Calculated properties

## Ca3RhC4 (space group C2/m)
r2SCAN meta-GGA results
⟨d_NN⟩ (Rh site, 2-fold coordination): 1.997 angstrom